Crystal, Space group, Theory, Volume per atom [Å³/atom]
K2P2S6, Immm, r²SCAN+rVV10, 25.2